Simulation summary

formula; symmetry; functional; result
TiW2N4; Pnnm; DFT (r2SCAN); "density 10.62 g/cm³; cohesive energy 6.71 eV/atom; states at Fermi level 0.057 per eV per atom"
PbCaTe₂; #166; r²SCAN+rVV10; net magnetic moment 0.00 μB per atom
WMoTe4; Pmmn; the study of doping limits (r²SCAN+rVV10, against HSE06's band edges); "p-type doping limit above the valence-band top -0.74 eV; n-type doping limit below the conduction-band bottom -0.58 eV"
TiMgON(001) surface; #129; DFT (r2SCAN); surface energy 1.04 J/m²